crystal	symmetry	case	method	remark	result
diamond cubic Si	Fd-3m, #227	$\mathrm{Sb_{Si}}$–$\mathrm{Zn_{Si}}$, charge state -1	r2SCAN meta-GGA	such values missed their lab check; one k-point can split like atoms by about 0.3 eV; the frozen core may make Si's shifts 10 to 20% too large	Si 2p ΔBE (initial state, defective minus perfect crystal, 3-atom average at 2.9 Å from the defect center) -0.97 eV; Si 2p ΔBE (initial state, defective minus perfect crystal, 3-atom average at 3.2 Å from the defect center) -0.04 eV; Si 2p ΔBE (initial state, defective minus perfect crystal, 6-atom average at 4.0 Å from the defect center) -0.37 eV; Si 2p ΔBE (initial state, defective minus perfect crystal, 3-atom average at 4.7 Å from the defect center) -0.42 eV
zinc-blende SiGe	F-43m	Sn on Ge's site next to a vacancy of Si, an ordered alloy, charge -2	r2SCAN meta-GGA	such values missed their lab check; one k-point can split like atoms by about 0.3 eV; the frozen core may make Si's shifts 10 to 20% too large	Si 2p ΔBE (initial state, defective minus perfect crystal, 3-atom average at 2.8 Å from the defect center) -0.72 eV; Si 2p ΔBE (initial state, defective minus perfect crystal, 3-atom average at 4.1 Å from the defect center) -0.64 eV; Si 2p ΔBE (initial state, defective minus perfect crystal, 2-atom average at 4.8 Å from the defect center) -0.35 eV; Si 2p E$_B$(defective) − E$_B$(pristine) in the initial-state picture for an atom 4.9 Å from the defect centre -0.40 eV
4H-SiC	P63mc	F on C's site next to a vacancy of C, 4H polytype, charge +3, on the C site with 4 Si at 1.89 Å and the C site with 4 Si at 1.88 to 1.90 Å	r2SCAN meta-GGA	such values missed their lab check; the frozen core may make Si's shifts 10 to 20% too large	Si 2p E$_B$(defective) − E$_B$(pristine) in the initial-state picture for an atom 1.5 Å from the defect centre 1.23 eV; Si 2p E$_B$(defective) − E$_B$(pristine) in the initial-state picture for an atom 2.1 Å from the defect centre 2.27 eV; Si 2p ΔBE (initial state, defective minus perfect crystal, 2-atom average at 2.4 Å from the defect center) 1.69 eV; Si 2p E$_B$(defective) − E$_B$(pristine) in the initial-state picture for an atom 3.2 Å from the defect centre 2.07 eV; Si 2p E$_B$(defective) − E$_B$(pristine) in the initial-state picture for an atom 3.3 Å from the defect centre 2.02 eV; Si 2p E$_B$(defective) − E$_B$(pristine) in the initial-state picture for an atom 3.5 Å from the defect centre 0.61 eV
hafnon (HfSiO$_4$)	-	$\mathrm{Vac_{O}}$–$\mathrm{Vac_{O}}$, charge state 0	r2SCAN meta-GGA	such values missed their lab check; the frozen core may make Si's shifts 10 to 20% too large	Si 2p E$_B$(defective) − E$_B$(pristine) in the initial-state picture for an atom 0.9 Å from the defect centre -0.89 eV; Si 2p ΔBE (initial state, defective minus perfect crystal, 2-atom average at 4.7 Å from the defect center) 0.13 eV
α-quartz SiO2	P3221	N on O's site next to P on Si's site, charge 0	r2SCAN meta-GGA	such values missed their lab check	Si 2p ΔBE (initial state, defective minus perfect crystal, 2-atom average at 3.4 Å from the defect center) 0.33 eV; initial-state O 1s BE shift vs. pristine bulk (one atom at 3.4 Å from the defect center, lower-valued of 2 distinct environments there) -0.34 eV; initial-state O 1s core-level binding energy shift relative to the pristine crystal for an atom 3.4 Å from the defect center (higher value of 2 inequivalent site types at that distance) -0.09 eV; O 1s E$_B$(defective) − E$_B$(pristine) in the initial-state picture for an atom 3.7 Å from the defect centre 0.16 eV; O 1s E$_B$(defective) − E$_B$(pristine) in the initial-state picture for an atom 3.8 Å from the defect centre -0.08 eV
sinoite (Si$_2$N$_2$O)	-	$\mathrm{H_{i}}$ defect, charge state -1	r2SCAN meta-GGA	such values missed their lab check; the frozen core may make Si's shifts 10 to 20% too large	Si 2p E$_B$(defective) − E$_B$(pristine) in the initial-state picture for an atom 1.5 Å from the defect centre -1.38 eV; Si 2p E$_B$(defective) − E$_B$(pristine) in the initial-state picture for an atom 2.6 Å from the defect centre -0.70 eV; Si 2p E$_B$(defective) − E$_B$(pristine) in the initial-state picture for an atom 2.8 Å from the defect centre -0.76 eV; Si 2p E$_B$(defective) − E$_B$(pristine) in the initial-state picture for an atom 2.9 Å from the defect centre -0.78 eV; Si 2p E$_B$(defective) − E$_B$(pristine) in the initial-state picture for an atom 3.0 Å from the defect centre -0.55 eV; Si 2p E$_B$(defective) − E$_B$(pristine) in the initial-state picture for an atom 4.4 Å from the defect centre -0.86 eV
beta-Si3N4	P63/m	Si on N's site next to a vacancy of N, charge -2, on the N site with 3 Si at 1.73 to 1.74 Å	r2SCAN meta-GGA	such values missed their lab check; the frozen core may make Si's shifts 10 to 20% too large	Si 2p E$_B$(defective) − E$_B$(pristine) in the initial-state picture for an atom 0.7 Å from the defect centre -4.73 eV; Si 2p E$_B$(defective) − E$_B$(pristine) in the initial-state picture for an atom 1.5 Å from the defect centre -2.45 eV; Si 2p E$_B$(defective) − E$_B$(pristine) in the initial-state picture for an atom 2.2 Å from the defect centre -1.98 eV; Si 2p E$_B$(defective) − E$_B$(pristine) in the initial-state picture for an atom 2.3 Å from the defect centre -2.26 eV; Si 2p E$_B$(defective) − E$_B$(pristine) in the initial-state picture for an atom 2.7 Å from the defect centre -1.64 eV; Si 2p E$_B$(defective) − E$_B$(pristine) in the initial-state picture for an atom 3.0 Å from the defect centre -1.33 eV
ZrSiO4	I41/amd	P on Si's site, charge +1	r2SCAN meta-GGA	such values missed their lab check; the frozen core may make Si's shifts 10 to 20% too large	Si 2p E$_B$(defective) − E$_B$(pristine) in the initial-state picture for an atom 3.6 Å from the defect centre 0.25 eV